bare Pnma-NiSi(010) (shortest cell edge along b), surface Si atom (bonded to 4 Ni and Si, and to F of the adsorbate; 0.1 Å above the adsorbate-free surface's top heavy atom; one of 2 alike) beside reacted SF4 (split into F2S (on Ni) and 2 × F (on Si)), 0.89 nm⁻² coverage; RPBE ΔSCF on r²SCAN+rVV10 geometries (remark: its lab check passed, but had no case like this; the thin slab distorts; the surface is metastable, as it has a lower form; other products may be lower); Si 2p3/2 BE (vs. EF, one-point calibration to experiment) 100.11 eV; ΔEB(Si 2p3/2) relative to the substrate line 0.44 eV
clean Ta(110), Si atom (in SiH3; bonded to 3 H, and to 3 Ta of the surface) of the adsorbed product of the step SiH4 → SiH3* + H*, 0.81 nm⁻² coverage; r²SCAN ΔSCF on r²SCAN+rVV10 geometries (remark: its lab check passed, but had no case like this; the product may have lower forms); Si 2p3/2 BE (vs. EF, one-point calibration to experiment) 99.41 eV
α-cristobalite SiO2 (101) with a trimethylsiloxy grafting density of 2.4 nm⁻² and a surface OH density of 2.4 nm⁻², Si atom (in Cl2Si; bonded to 2 Cl, and to C and Si of the surface) of reacted SiCl2 (turned into CH3Cl2Si (with CH3 from the slab, on Si)), 0.61 nm⁻² coverage; r²SCAN ΔSCF on r²SCAN+rVV10 geometries (remark: its lab check passed, but had no case like this; one of several forms of this termination; other products may be lower); binding energy Eb of the silicon 2p3/2 level with respect to the vacuum level of the surface without adsorbates (calibrated to one measured line) 106.44 eV; ΔEB(Si 2p3/2) relative to the substrate line -1.40 eV; initial-state term of ΔEB(Si 2p3/2) relative to the substrate line -0.60 eV; screening component of the substrate-referenced silicon 2p3/2 binding-energy shift -0.80 eV
Si(100)-2×1 surface saturated with H–Si–Si–NH2 dimers, all oriented the same way within a row, surface Si atom (bonded to H and 2 Si, and to C of the adsorbate; 1.6 Å below the adsorbate-free surface's top heavy atom) beside reacted CO2 (inserted into a surface Si-Si bond), 0.85 nm⁻² coverage; HSE06 ΔSCF on r²SCAN+rVV10 geometries (remark: other products may be lower); binding energy Eb of the silicon 2p3/2 level with respect to the vacuum level of the surface without adsorbates (calibrated to one measured line) 104.01 eV; ΔEB(Si 2p3/2) relative to the substrate line 0.65 eV
Si0.5Ge0.5(100) surface with OH bound to the Si atom and H to the Ge atom of each dimer, on alternating sides of the row, surface Si atom (bonded to O, Si and 2 Ge, and to N of the adsorbate; 1.1 Å below the adsorbate-free surface's top heavy atom) beside intact adsorbed Hf(NMe2)4, 0.82 nm⁻² coverage; r²SCAN ΔSCF on r²SCAN+rVV10 geometries (remark: its lab check passed, but had no case like this; one random arrangement of the alloy; at best metastable, as a reacted form is lower); binding energy Eb of the silicon 2p3/2 level with respect to the vacuum level of the surface without adsorbates (calibrated to one measured line) 105.05 eV; ΔEB(Si 2p3/2) relative to the substrate line 1.42 eV; initial-state term of ΔEB(Si 2p3/2) relative to the substrate line 1.17 eV; screening component of the substrate-referenced silicon 2p3/2 binding-energy shift 0.25 eV
clean Rh(111), Si atom (in SiH; bonded to H, and to 3 Rh of the surface) of the adsorbed product of the step SiH2Cl* → SiH2* + Cl* (earlier: SiH2Cl2 dissociates at its bond to Cl), 1.01 nm⁻² coverage; RPBE ΔSCF on r²SCAN+rVV10 geometries (remark: its lab check passed, but had no case like this; the product may have lower forms); Si 2p3/2 BE (vs. EF, one-point calibration to experiment) 99.11 eV
clean Pt(111), Si atom (in Cl2Si; bonded to 2 Cl, and to 3 Pt of the surface) of reacted Si2Cl6 (split into Cl3Si (on Pt), Cl2Si (on Pt) and Cl (on Pt)), 0.94 nm⁻² coverage; PBEsol ΔSCF on r²SCAN+rVV10 geometries (remark: its lab check passed, but had no case like this; other products may be lower); Si 2p3/2 BE (vs. EF, one-point calibration to experiment) 100.75 eV
bare β-Si3N4 (0001) surface, surface Si atom (bonded to 3 N, and to N of the adsorbate; 0.2 Å below the adsorbate-free surface's top heavy atom; Si-N 1.63 to 1.78 Å, Si-adsorbate N 1.86 Å) beside intact adsorbed SiH2(NHtBu)2, 0.67 nm⁻² coverage; HSE06 ΔSCF on r²SCAN+rVV10 geometries (remark: its lab check passed, but had no case like this; the surface is metastable, as it has a lower form; partly dissociated, with a bond stretched by over 18%; at best metastable, as a reacted form is lower); binding energy Eb of the silicon 2p3/2 level with respect to the vacuum level of the surface without adsorbates (calibrated to one measured line) 106.74 eV; ΔEB(Si 2p3/2) relative to the substrate line -0.07 eV
pristine AlN (10-10) facet, Si atom (in C5H16NSi2; bonded to N and 3 C) of reacted SiMe3(NHSiMe3) (split into C5H16NSi2 (on Al and N) and CH3 (on Al)), 0.59 nm⁻² coverage; HSE06 ΔSCF on r²SCAN+rVV10 geometries (remark: its lab check passed, but had no case like this; other products may be lower); binding energy Eb of the silicon 2p3/2 level with respect to the vacuum level of the surface without adsorbates (calibrated to one measured line) 106.16 eV
monoclinic HfO2(-111) fluorinated to 18.3 F atoms/nm², Si atom (bonded to H and 3 N) of intact adsorbed SiH(NMe2)3, 0.76 nm⁻² coverage; r²SCAN ΔSCF on r²SCAN+rVV10 geometries (remark: its lab check passed, but had no case like this; the surface is metastable, as it has a lower form; a bond of the surface opens); binding energy Eb of the silicon 2p3/2 level with respect to the vacuum level of the surface without adsorbates (calibrated to one measured line) 109.17 eV
Ir(111)-(2×2) with 0.25 ML of O in fcc sites, Si atom (bonded to O and 3 C) of intact adsorbed SiMe3(OH), 0.98 nm⁻² coverage; RPBE ΔSCF on r²SCAN+rVV10 geometries (remark: its lab check passed, but had no case like this); Si 2p3/2 BE (vs. EF, one-point calibration to experiment) 100.86 eV
bare C54-TiSi2(001), surface Si atom (bonded to 2 Si and 4 Ti, and to Si of the adsorbate; 0.1 Å above the adsorbate-free surface's top heavy atom; one of 2 alike) beside reacted SiH3Cl (split into SiH3 (on Si and Ti) and Cl (on Ti)), coverage 0.64 per nm²; PBEsol ΔSCF on r²SCAN+rVV10 geometries (remark: its lab check passed, but had no case like this; the thin slab distorts; the surface is metastable, as it has a lower form; other products may be lower); Si 2p3/2 BE (vs. EF, one-point calibration to experiment) 99.34 eV; ΔEB(Si 2p3/2) relative to the substrate line 0.18 eV
surface-hydroxylated anatase TiO2(001) (4.7 OH_t/nm²), Si atom (in C4H12NSi; bonded to 2 H and N, and to O of the surface) of the adsorbed product of the step O-H* + SiH2(NEt2)2 → O-SiH2(NEt2)* + HNEt2, 0.78 nm⁻² coverage; HSE06 ΔSCF on r²SCAN+rVV10 geometries (remark: its lab check passed, but had no case like this; the real surface's full reconstruction is left out; the product may have lower forms); binding energy Eb of the silicon 2p3/2 level with respect to the vacuum level of the surface without adsorbates (calibrated to one measured line) 106.37 eV
wurtzite (B4) ZnO with a bare (10-10) surface, Si atom (in Cl3Si; bonded to 3 Cl, and to O of the surface) of the adsorbed product of the step Si2Cl6 → SiCl3* + SiCl3* (SiCl3 = trichlorosilyl), 0.75 nm⁻² coverage; PBEsol ΔSCF on r²SCAN+rVV10 geometries (remark: its lab check passed, but had no case like this; the product may have lower forms); binding energy Eb of the silicon 2p3/2 level with respect to the vacuum level of the surface without adsorbates (calibrated to one measured line) 108.40 eV
bare CoSi2(111), ending in a Si-Co-Si trilayer, surface Si atom (bonded to 3 Co and 3 Si, and to F of the adsorbate; level with the adsorbate-free surface's top heavy atom; one of 2 alike) beside intact adsorbed TaF5, coverage 0.91 per nm²; PBEsol ΔSCF on r²SCAN+rVV10 geometries (remark: its lab check passed, but had no case like this; partly dissociated, with a bond stretched by over 18%); Si 2p3/2 BE (vs. EF, one-point calibration to experiment) 100.02 eV; ΔEB(Si 2p3/2) relative to the substrate line 0.44 eV